* (Ca, Hf)-codoped w-AlN with Ca on 8.33% and Hf on 8.33% of cation sites, (0001) thin film, in-plane biaxial strain -1%, one Al40Ca4Hf4N48 quasirandom supercell, homogeneous ferroelectric switching along the path through the planar h-BN-like configuration: r²SCAN+rVV10 mean travel of the anions relative to the cations 1.191 Å, effective charge of an anion over its travel -2.97 e
* polar o-Hf0.5Zr0.5O2 co-doped on the cation sublattice with La (6.25%) and Ta (6.25%), film orientation (001), biaxial strain 0%, one Hf14Zr14La2Ta2O64 SQS, switching path: uniform, polar ↔ spacer layer swap: r²SCAN+rVV10 mean travel of the anions relative to the cations 0.557 Å, effective charge of an anion over its travel -1.97 e
* polar orthorhombic (Pca21) HfO2 with Ti on 6.25% of the cation sites, (001) film at 0% biaxial strain, one quasi-random Hf30Ti2O64 cell, uniform polarization reversal with oxygen crossing the cation planes, through Pbcm: r²SCAN+rVV10 mean travel of the anions relative to the cations 0.692 Å, effective charge of an anion over its travel -2.04 e
* polar orthorhombic (Pca21) HfO2 with Mg on 6.25% of the cation sites and compensating vacancies on 3.12% of the O sites, (111) film at -2% biaxial strain, one quasi-random Hf30Mg2O62 cell, uniform polarization reversal with oxygen crossing the cation planes, through Pbcm: r²SCAN+rVV10 mean travel of the anions relative to the cations 0.714 Å, effective charge of an anion over its travel -2.00 e
* polar o-HfO2 with 3.12% of the cations replaced by Be and 1.56% of the O sites left vacant as compensation, (001) layer under equibiaxial strain of +2%, one Hf31BeO63 special quasi-random cell, domain-wall-free switching through Pbcm with oxygen displaced across the cation layers: r²SCAN+rVV10 mean travel of the anions relative to the cations 0.746 Å, effective charge of an anion over its travel -2.10 e
* ZrO2 (Pca2₁), (101)-oriented film under -2% epitaxial (biaxial) strain, coherent polarization switching through the tetragonal phase: r²SCAN+rVV10 mean travel of the anions relative to the cations 0.610 Å, effective charge of an anion over its travel -1.99 e
* polar orthorhombic (Pca21) Hf0.5Zr0.5O2 with Mg on 6.25% of the cation sites and Nb on 12.5% of the cation sites, stress-free, one quasi-random Hf13Zr13Nb4Mg2O64 cell, uniform polarization reversal with oxygen crossing the cation planes, through Pbcm: r²SCAN+rVV10 mean travel of the anions relative to the cations 0.706 Å, effective charge of an anion over its travel -2.02 e
* (Sr, Hf)-codoped w-AlN with Sr on 4.17% and Hf on 4.17% of cation sites, unstressed, one Al44Sr2Hf2N48 SQS, uniform polarity inversion across the flat-layer hexagonal state: r²SCAN+rVV10 mean travel of the anions relative to the cations 1.168 Å, effective charge of an anion over its travel -2.98 e
* polar orthorhombic (Pca21) ZrO2 with Be on 3.12% of the cation sites and compensating vacancies on 1.56% of the O sites, (111) film at 0% biaxial strain, one quasi-random Zr31BeO63 cell, uniform polarization reversal with the polar and spacer layers swapping roles: r²SCAN+rVV10 mean travel of the anions relative to the cations 0.499 Å, effective charge of an anion over its travel -2.02 e
* polar o-ZrO2 with 6.25% of the cations replaced by La and 1.56% of the O sites left vacant as compensation, (001) layer under equibiaxial strain of +3%, one Zr30La2O63 special quasi-random cell, domain-wall-free switching through Pbcm with oxygen displaced across the cation layers: r²SCAN+rVV10 mean travel of the anions relative to the cations 0.788 Å, effective charge of an anion over its travel -2.10 e
* polar orthorhombic (Pca21) Hf0.5Zr0.5O2 with Y on 9.38% of the cation sites and V on 9.38% of the cation sites, stress-free, one quasi-random Hf13Zr13Y3V3O64 cell, uniform polarization reversal through the tetragonal structure: r²SCAN+rVV10 (remark: the polar phase is strongly distorted) mean travel of the anions relative to the cations 0.400 Å, effective charge of an anion over its travel -1.96 e
* Pca21 ZrO2 with N replacing 3.12% of the anions and F replacing 3.12% of the anions, stress-free Zr32O60N2F2 supercell, uniform polarization switching through the Pbcm phase, oxygen passing through the cation planes: r²SCAN+rVV10 mean travel of the anions relative to the cations 0.706 Å, effective charge of an anion over its travel -1.96 e
* polar o-HfO2 co-doped on the cation sublattice with Ca (3.12%) and Mo (3.12%), no applied stress, one quasirandom Hf30CaMoO64 supercell, single-domain homogeneous reversal, Pbcm-mediated, O crossing from one side of the cation planes to the other: r²SCAN+rVV10 mean travel of the anions relative to the cations 0.695 Å, effective charge of an anion over its travel -2.04 e
* wurtzite AlN with Mg on 8.33% of the cation sites and Ti on 8.33% of the cation sites, (0001) film at -2% biaxial strain, one quasi-random Al40Mg4Ti4N48 cell, uniform polarization reversal through the layered hexagonal structure: r²SCAN+rVV10 mean travel of the anions relative to the cations 1.229 Å, effective charge of an anion over its travel -2.94 e
* polar o-HfO2 co-doped on the cation sublattice with Mg (6.25%) and Mo (6.25%), no applied stress, one quasirandom Hf28Mg2Mo2O64 supercell, single-domain homogeneous reversal, Pbcm-mediated, O crossing from one side of the cation planes to the other: r²SCAN+rVV10 mean travel of the anions relative to the cations 0.704 Å, effective charge of an anion over its travel -2.01 e
* (Li, Ti)-codoped w-GaN with Li on 4.17% and Ti on 8.33% of cation sites, unstressed, one Ga42Ti4Li2N48 SQS, uniform polarity inversion across the flat-layer hexagonal state: r²SCAN+rVV10 mean travel of the anions relative to the cations 1.266 Å, effective charge of an anion over its travel -2.96 e
* wurtzite AlN with Zn on 25% of the cation sites and Ge on 25% of the cation sites, stress-free, one quasi-random Al24Zn12Ge12N48 cell, uniform polarization reversal through the layered hexagonal structure: r²SCAN+rVV10 mean travel of the anions relative to the cations 1.248 Å, effective charge of an anion over its travel -2.97 e